Relaxed structures from a DFT study of interstitial V at the 30° Shockley partial in Si (Fd-3m)

They can include metastable forms and reference structures, such as a clean host or a free molecule. Learned potentials proposed many of the starting structures, and made any amorphous part.

The defect in the dipole's cell (Si576V, charge +1, net moment 4 μB), relaxed in r2SCAN:
577
Lattice="20.5541 -18.8822 0.9265 19.5229 18.8822 -0.7957 0 0 15.3992" pbc="T T T"
Si 12.004 9.004 -0.298
Si 27.567 9.826 -0.264
Si 16.501 5.888 -0.151
Si 25.383 6.671 -0.176
Si 25.363 9.02 -0.184
Si 14.232 9.818 -0.207
Si 14.248 12.195 -0.171
Si 16.551 3.531 -0.086
Si 23.227 3.53 -0.074
Si 23.173 5.883 -0.126
Si 18.726 6.667 -0.124
Si 18.708 9.023 -0.138
Si 20.931 9.806 -0.134
Si 20.938 12.162 -0.105
Si 23.158 12.949 -0.131
Si 16.499 12.955 -0.118
Si 23.194 15.305 -0.065
Si 21.019 2.741 -0.048
Si 16.563 15.312 -0.031
Si 18.806 16.11 -0.017
Si 12.38 -0.412 0.14
Si 18.915 -0.398 0.08
Si 14.552 0.387 0.067
Si 21.119 0.387 0.059
Si 25.759 -2.745 0.241
Si 12.422 -2.779 0.266
Si 28.076 -6.668 0.395
Si 10.287 -6.035 0.436
Si 10.283 -3.727 0.437
Si 30.317 -5.87 0.53
Si 30.338 -3.406 0.542
Si 8.047 -6.725 0.556
Si 5.877 -2.774 0.672
Si 32.626 -2.677 0.88
Si 5.952 -0.393 0.85
Si 3.788 0.409 0.942
Si 39.556 -0.405 1.07
Si 37.368 0.404 1.129
Si 4.064 2.763 1.164
Si 6.333 3.528 1.244
Si 32.834 -0.34 1.307
Si 6.376 5.892 1.319
Si 33.117 3.617 1.442
Si 33.134 5.955 1.483
Si 8.626 6.643 1.519
Si 28.7 6.721 1.61
Si 28.688 9.058 1.632
Si 10.876 9.833 1.584
Si 9.186 -0.625 1.717
Si 10.951 2.69 1.681
Si 30.907 2.886 1.656
Si 13.141 5.869 1.686
Si 26.506 5.897 1.736
Si 15.357 9.035 1.734
Si 24.254 9.8 1.75
Si 24.351 2.745 1.85
Si 13.176 3.508 1.764
Si 26.549 3.542 1.785
Si 19.843 5.881 1.81
Si 15.367 6.67 1.756
Si 22.06 6.664 1.8
Si 22.038 9.017 1.787
Si 17.59 9.81 1.783
Si 24.253 12.148 1.775
Si 17.605 12.169 1.813
Si 19.836 12.954 1.828
Si 28.835 -0.361 1.939
Si 24.479 0.391 1.935
Si 17.68 2.744 1.862
Si 19.897 3.526 1.866
Si 19.887 15.31 1.903
Si 22.113 16.107 1.884
Si 15.597 -0.401 2.041
Si 22.274 -0.4 1.974
Si 11.247 0.365 2.038
Si 17.802 0.391 2.002
Si 17.967 -16.108 2.1
Si 20.193 -15.317 2.081
Si 20.179 -3.535 2.11
Si 15.725 -2.754 2.127
Si 22.397 -2.752 2.113
Si 20.24 -12.96 2.152
Si 15.823 -12.153 2.207
Si 22.47 -12.178 2.168
Si 15.822 -9.805 2.231
Si 22.484 -9.819 2.196
Si 18.038 -9.024 2.193
Si 24.717 -9.043 2.244
Si 18.015 -6.672 2.179
Si 24.705 -6.681 2.219
Si 13.57 -5.905 2.243
Si 20.232 -5.889 2.168
Si 13.527 -3.552 2.192
Si 26.881 -3.534 2.215
Si 11.387 -9.063 2.35
Si 26.938 -5.895 2.3
Si 9.169 -2.885 2.328
Si 29.089 -2.686 2.349
Si 30.894 0.628 2.274
Si 29.2 -9.856 2.404
Si 11.374 -6.725 2.372
Si 31.468 -6.665 2.476
Si 6.942 -5.956 2.5
Si 6.961 -3.618 2.547
Si 33.707 -5.894 2.677
Si 7.257 0.364 2.698
Si 33.77 -3.532 2.763
Si 36.03 -2.764 2.83
Si 2.718 -0.407 2.861
Si 0.529 0.401 2.916
Si 36.296 -0.409 3.047
Si 34.137 0.404 3.15
Si 7.478 2.704 3.152
Si 34.204 2.781 3.319
Si 32.028 6.722 3.428
Si 9.748 3.43 3.537
Si 29.792 3.725 3.547
Si 9.753 5.821 3.478
Si 29.788 6.033 3.546
Si 11.996 9.024 3.536
Si 11.989 6.643 3.579
Si 27.582 9.811 3.586
Si 14.32 2.732 3.73
Si 27.655 2.775 3.713
Si 16.495 5.885 3.698
Si 23.183 5.883 3.721
Si 18.721 6.665 3.726
Si 25.393 6.675 3.669
Si 18.707 9.023 3.71
Si 25.368 9.025 3.664
Si 14.232 9.813 3.65
Si 20.931 9.807 3.715
Si 14.26 12.181 3.682
Si 20.944 12.164 3.743
Si 16.5 12.956 3.744
Si 23.167 12.95 3.716
Si 27.695 0.407 3.84
Si 21.027 2.742 3.799
Si 16.544 3.526 3.765
Si 23.235 3.529 3.773
Si 16.559 15.315 3.826
Si 23.215 15.308 3.78
Si 18.796 16.109 3.845
Si 18.956 -0.395 3.918
Si 25.524 -0.397 3.909
Si 14.44 0.383 3.949
Si 21.161 0.39 3.896
Si 21.277 -16.114 3.999
Si 16.889 -15.305 4.05
Si 23.519 -15.322 4.023
Si 19.056 -2.749 4.024
Si 12.227 -0.43 4.048
Si 16.92 -12.951 4.114
Si 23.575 -12.963 4.096
Si 19.139 -12.168 4.086
Si 19.145 -9.813 4.114
Si 21.369 -9.032 4.118
Si 21.349 -6.676 4.102
Si 16.902 -5.891 4.105
Si 23.574 -5.898 4.129
Si 16.849 -3.539 4.051
Si 23.519 -3.542 4.064
Si 12.415 -2.776 4.123
Si 25.736 -2.744 4.106
Si 25.817 -12.19 4.161
Si 12.508 -9.83 4.246
Si 25.841 -9.822 4.182
Si 14.713 -9.026 4.165
Si 14.692 -6.678 4.156
Si 28.082 -9.043 4.299
Si 28.09 -6.664 4.25
Si 10.244 -5.914 4.293
Si 30.327 -5.844 4.35
Si 10.224 -3.554 4.3
Si 30.354 -3.456 4.298
Si 8.045 -6.725 4.408
Si 5.918 -2.793 4.513
Si 6.133 -0.431 4.637
Si 32.634 -2.722 4.667
Si 3.926 0.391 4.746
Si 30.936 0.621 4.725
Si 32.987 -0.393 5.037
Si 39.497 -0.405 4.961
Si 37.306 0.402 5.029
Si 4.084 2.755 5.003
Si 6.347 3.518 5.077
Si 6.385 5.886 5.16
Si 33.134 3.623 5.262
Si 33.14 5.958 5.329
Si 30.934 2.874 5.377
Si 8.63 6.642 5.363
Si 10.874 9.838 5.429
Si 10.923 2.678 5.545
Si 13.129 5.865 5.534
Si 28.696 6.726 5.509
Si 28.687 9.062 5.507
Si 13.159 3.497 5.616
Si 26.539 3.553 5.635
Si 26.499 5.904 5.593
Si 15.362 6.659 5.608
Si 22.062 6.663 5.645
Si 15.358 9.022 5.584
Si 22.037 9.016 5.636
Si 17.591 9.803 5.633
Si 24.253 9.796 5.6
Si 24.248 12.145 5.63
Si 28.988 -0.352 5.691
Si 17.685 2.746 5.707
Si 24.344 2.748 5.708
Si 19.901 3.527 5.713
Si 19.846 5.882 5.657
Si 17.614 12.162 5.661
Si 19.843 12.951 5.677
Si 19.9 15.308 5.747
Si 22.126 16.107 5.726
Si 15.634 -0.403 5.846
Si 17.829 0.393 5.823
Si 24.441 0.394 5.83
Si 20.185 -15.316 5.938
Si 22.246 -0.4 5.853
Si 17.957 -16.111 5.959
Si 20.236 -12.959 6.005
Si 22.466 -12.173 6.021
Si 22.485 -9.814 6.047
Si 18.038 -9.023 6.044
Si 18.012 -6.672 6.033
Si 20.229 -5.89 6.02
Si 13.534 -3.556 6.041
Si 20.171 -3.536 5.963
Si 15.732 -2.755 5.969
Si 22.385 -2.753 5.967
Si 11.09 0.346 5.987
Si 15.827 -12.15 6.052
Si 15.823 -9.803 6.081
Si 24.719 -9.035 6.094
Si 24.712 -6.672 6.068
Si 13.575 -5.907 6.085
Si 26.945 -5.88 6.143
Si 26.915 -3.513 6.059
Si 29.149 -2.685 6.13
Si 29.201 -9.857 6.249
Si 11.388 -9.065 6.176
Si 11.378 -6.729 6.173
Si 31.447 -6.662 6.314
Si 9.143 -2.874 6.306
Si 6.935 -5.959 6.355
Si 6.942 -3.623 6.425
Si 33.69 -5.897 6.52
Si 33.736 -3.529 6.603
Si 35.998 -2.761 6.678
Si 2.78 -0.406 6.658
Si 0.589 0.4 6.724
Si 7.091 0.392 6.652
Si 36.156 -0.397 6.937
Si 9.142 -0.622 6.962
Si 33.95 0.427 7.049
Si 7.448 2.722 7.021
Si 34.161 2.789 7.171
Si 9.745 5.826 7.33
Si 32.03 6.722 7.276
Si 9.732 3.438 7.392
Si 29.851 3.55 7.382
Si 29.832 5.911 7.389
Si 11.984 6.644 7.428
Si 11.994 9.024 7.378
Si 27.566 9.826 7.436
Si 16.501 5.888 7.548
Si 25.383 6.671 7.524
Si 25.362 9.02 7.516
Si 14.232 9.807 7.495
Si 14.26 12.175 7.515
Si 27.842 0.434 7.621
Si 14.333 2.732 7.573
Si 27.658 2.777 7.552
Si 16.551 3.531 7.614
Si 23.227 3.531 7.626
Si 23.173 5.883 7.574
Si 18.726 6.666 7.576
Si 18.708 9.022 7.562
Si 20.931 9.805 7.566
Si 20.938 12.162 7.597
Si 23.158 12.948 7.57
Si 16.501 12.953 7.584
Si 23.195 15.304 7.636
Si 25.633 -0.391 7.727
Si 21.019 2.741 7.652
Si 16.563 15.311 7.655
Si 18.805 16.108 7.684
Si 21.291 -16.114 7.841
Si 12.38 -0.412 7.84
Si 18.915 -0.397 7.78
Si 14.553 0.386 7.766
Si 21.119 0.388 7.759
Si 16.864 -15.313 7.903
Si 23.531 -15.324 7.863
Si 23.581 -12.965 7.939
Si 19.132 -12.172 7.938
Si 16.84 -3.537 7.904
Si 23.523 -3.536 7.908
Si 19.047 -2.75 7.878
Si 25.746 -2.741 7.938
Si 16.909 -12.956 7.965
Si 25.823 -12.196 8.004
Si 19.144 -9.815 7.964
Si 25.843 -9.827 8.028
Si 14.707 -9.03 8.016
Si 21.368 -9.032 7.968
Si 14.682 -6.681 8.009
Si 21.351 -6.675 7.95
Si 16.893 -5.891 7.957
Si 23.576 -5.894 7.975
Si 12.422 -2.779 7.965
Si 12.493 -9.815 8.097
Si 28.081 -9.044 8.144
Si 28.084 -6.663 8.096
Si 10.287 -6.034 8.136
Si 10.284 -3.726 8.136
Si 30.337 -3.449 8.125
Si 30.318 -5.839 8.196
Si 8.047 -6.725 8.256
Si 5.878 -2.774 8.372
Si 32.602 -2.709 8.521
Si 5.952 -0.394 8.55
Si 3.788 0.408 8.642
Si 39.554 -0.407 8.768
Si 37.364 0.401 8.821
Si 4.064 2.763 8.863
Si 6.333 3.527 8.943
Si 32.824 -0.372 8.984
Si 6.375 5.891 9.018
Si 33.117 3.613 9.137
Si 33.134 5.952 9.182
Si 8.625 6.642 9.216
Si 28.7 6.721 9.31
Si 28.688 9.058 9.332
Si 10.871 9.834 9.273
Si 9.186 -0.626 9.417
Si 10.95 2.691 9.379
Si 30.908 2.879 9.353
Si 13.139 5.871 9.375
Si 26.506 5.898 9.438
Si 15.357 9.029 9.434
Si 13.175 3.509 9.46
Si 26.549 3.544 9.488
Si 19.843 5.88 9.51
Si 15.367 6.666 9.458
Si 22.06 6.664 9.5
Si 22.038 9.016 9.488
Si 17.59 9.808 9.483
Si 24.254 9.799 9.45
Si 24.254 12.148 9.476
Si 17.603 12.167 9.513
Si 19.834 12.952 9.531
Si 28.825 -0.35 9.629
Si 24.478 0.393 9.637
Si 17.68 2.744 9.562
Si 24.351 2.747 9.551
Si 19.897 3.526 9.567
Si 19.888 15.309 9.601
Si 22.114 16.106 9.584
Si 15.598 -0.401 9.741
Si 22.273 -0.399 9.675
Si 11.247 0.365 9.736
Si 17.802 0.391 9.703
Si 17.966 -16.113 9.798
Si 20.191 -15.318 9.78
Si 20.177 -3.535 9.811
Si 15.725 -2.754 9.827
Si 22.394 -2.752 9.815
Si 20.239 -12.961 9.851
Si 15.823 -12.154 9.906
Si 22.469 -12.18 9.867
Si 15.822 -9.806 9.93
Si 22.483 -9.82 9.895
Si 18.038 -9.025 9.892
Si 24.715 -9.043 9.94
Si 18.014 -6.672 9.879
Si 24.699 -6.682 9.916
Si 13.57 -5.904 9.943
Si 20.231 -5.889 9.868
Si 13.527 -3.552 9.892
Si 26.874 -3.534 9.905
Si 29.081 -2.682 9.929
Si 11.387 -9.062 10.05
Si 26.929 -5.895 9.989
Si 9.17 -2.885 10.028
Si 30.897 0.618 9.961
Si 29.198 -9.858 10.097
Si 11.374 -6.725 10.072
Si 31.451 -6.665 10.15
Si 6.942 -5.956 10.201
Si 6.962 -3.618 10.247
Si 33.695 -5.908 10.353
Si 33.754 -3.546 10.416
Si 7.257 0.363 10.398
Si 36.018 -2.768 10.511
Si 2.717 -0.408 10.56
Si 0.527 0.399 10.613
Si 36.294 -0.415 10.74
Si 34.13 0.387 10.833
Si 7.477 2.703 10.851
Si 34.2 2.77 11.012
Si 32.028 6.72 11.126
Si 9.748 3.427 11.236
Si 29.794 3.721 11.245
Si 9.751 5.818 11.174
Si 29.788 6.029 11.245
Si 12.002 9.009 11.211
Si 11.99 6.631 11.274
Si 14.231 9.811 11.35
Si 27.582 9.811 11.285
Si 14.319 2.733 11.427
Si 27.657 2.772 11.415
Si 16.495 5.884 11.399
Si 23.183 5.883 11.422
Si 18.721 6.665 11.427
Si 25.393 6.675 11.371
Si 18.707 9.022 11.41
Si 25.369 9.024 11.364
Si 20.931 9.807 11.415
Si 14.24 12.183 11.365
Si 20.944 12.164 11.443
Si 16.488 12.952 11.443
Si 23.167 12.95 11.417
Si 27.698 0.402 11.539
Si 21.027 2.742 11.5
Si 16.544 3.525 11.466
Si 23.235 3.529 11.474
Si 16.551 15.31 11.507
Si 23.215 15.308 11.48
Si 18.791 16.108 11.54
Si 18.957 -0.395 11.618
Si 25.525 -0.396 11.611
Si 14.44 0.384 11.648
Si 21.161 0.389 11.597
Si 21.276 -16.115 11.697
Si 16.885 -15.311 11.746
Si 23.518 -15.323 11.722
Si 19.056 -2.749 11.725
Si 12.226 -0.43 11.747
Si 16.917 -12.955 11.812
Si 23.573 -12.964 11.795
Si 19.137 -12.171 11.785
Si 19.144 -9.815 11.814
Si 21.368 -9.034 11.817
Si 21.347 -6.677 11.802
Si 16.902 -5.891 11.805
Si 23.572 -5.899 11.828
Si 16.848 -3.539 11.751
Si 23.521 -3.543 11.763
Si 12.415 -2.775 11.823
Si 25.741 -2.744 11.801
Si 25.816 -12.192 11.859
Si 12.509 -9.831 11.946
Si 25.837 -9.825 11.88
Si 14.713 -9.027 11.865
Si 14.692 -6.678 11.856
Si 28.071 -6.667 11.943
Si 30.304 -3.406 11.875
Si 28.078 -9.048 11.991
Si 10.244 -5.914 11.993
Si 30.304 -5.861 12.019
Si 10.225 -3.554 12
Si 8.045 -6.725 12.108
Si 5.918 -2.793 12.214
Si 32.637 -2.681 12.304
Si 6.132 -0.431 12.336
Si 3.924 0.389 12.445
Si 30.944 0.622 12.416
Si 32.999 -0.376 12.748
Si 39.495 -0.406 12.659
Si 37.304 0.401 12.722
Si 4.082 2.752 12.703
Si 6.344 3.512 12.777
Si 6.378 5.879 12.859
Si 33.136 3.618 12.959
Si 33.141 5.956 13.027
Si 30.935 2.873 13.077
Si 8.625 6.626 13.064
Si 10.873 9.734 13.132
Si 10.922 2.678 13.245
Si 13.13 5.862 13.234
Si 28.697 6.724 13.208
Si 28.688 9.061 13.206
Si 13.159 3.495 13.316
Si 26.542 3.548 13.337
Si 26.501 5.901 13.294
Si 15.361 6.66 13.309
Si 22.062 6.663 13.345
Si 15.356 9.025 13.284
Si 22.038 9.016 13.335
Si 17.59 9.804 13.332
Si 24.253 9.797 13.299
Si 24.249 12.145 13.33
Si 29.006 -0.355 13.387
Si 17.685 2.745 13.408
Si 24.345 2.747 13.408
Si 19.901 3.527 13.413
Si 19.846 5.881 13.357
Si 17.609 12.163 13.359
Si 19.84 12.951 13.375
Si 19.896 15.309 13.444
Si 22.124 16.107 13.424
Si 15.633 -0.402 13.545
Si 17.828 0.393 13.523
Si 24.443 0.393 13.531
Si 20.185 -15.317 13.637
Si 22.247 -0.401 13.554
Si 17.956 -16.111 13.657
Si 20.235 -12.959 13.704
Si 22.465 -12.174 13.72
Si 22.484 -9.815 13.746
Si 18.038 -9.024 13.744
Si 18.012 -6.672 13.733
Si 20.229 -5.89 13.72
Si 13.534 -3.556 13.741
Si 20.173 -3.537 13.663
Si 15.731 -2.755 13.669
Si 22.389 -2.754 13.668
Si 11.089 0.346 13.687
Si 15.828 -12.151 13.751
Si 15.823 -9.803 13.78
Si 24.718 -9.037 13.793
Si 24.707 -6.675 13.768
Si 13.575 -5.907 13.785
Si 26.941 -5.887 13.84
Si 26.919 -3.523 13.752
Si 29.153 -2.687 13.83
Si 29.176 -9.876 13.947
Si 11.388 -9.066 13.875
Si 11.378 -6.729 13.872
V 31.379 -4.357 13.92
Si 31.422 -6.804 14.018
Si 9.143 -2.874 14.006
Si 6.935 -5.959 14.055
Si 6.943 -3.622 14.125
Si 33.678 -5.899 14.214
Si 33.758 -3.473 14.329
Si 36.028 -2.748 14.373
Si 2.779 -0.406 14.357
Si 0.588 0.4 14.423
Si 7.09 0.392 14.351
Si 36.16 -0.383 14.641
Si 9.141 -0.622 14.661
Si 7.447 2.721 14.722
Si 33.956 0.439 14.763
Si 34.164 2.799 14.874
Si 9.745 5.822 15.034
Si 32.031 6.72 14.974
Si 9.732 3.435 15.094
Si 29.852 3.55 15.082
Si 29.831 5.91 15.088
Si 11.988 6.628 15.135
Si 27.851 0.416 15.325
Si 14.332 2.733 15.274
Si 27.663 2.766 15.252
Si 25.637 -0.395 15.426
Si 21.29 -16.114 15.541
Si 16.867 -15.31 15.602
Si 23.53 -15.325 15.562
Si 23.579 -12.965 15.639
Si 19.133 -12.171 15.638
Si 16.84 -3.537 15.603
Si 23.532 -3.537 15.607
Si 19.048 -2.75 15.577
Si 16.911 -12.953 15.665
Si 25.823 -12.198 15.705
Si 19.145 -9.814 15.664
Si 25.84 -9.828 15.729
Si 14.707 -9.031 15.716
Si 21.369 -9.032 15.668
Si 14.682 -6.682 15.708
Si 21.352 -6.675 15.651
Si 16.892 -5.891 15.656
Si 23.579 -5.894 15.678
Si 12.493 -9.816 15.796
Si 28.08 -9.05 15.85
